- HfO$_2$ (Pca2$_1$, #29), Mn incorporated on the Hf sublattice: DFT-HSE06 (remark: this charge state isn't settled) minimum Mn–O interatomic distance in charge state -1 1.92 Å, Mn displacement from the ideal lattice site, charge state -1 0.24 Å, minimum Mn–O interatomic distance in charge state -2 2.07 Å, Mn displacement from the ideal lattice site, charge state -2 0.10 Å